First-principles data

With rev-vdW-DF2, we obtain for SiCl(ads) on Rh(100) a smallest bond length between Si of the adsorbate and Rh of the surface of 2.38 Å and a Si–Cl bond length in the adsorbate of 2.06 Å.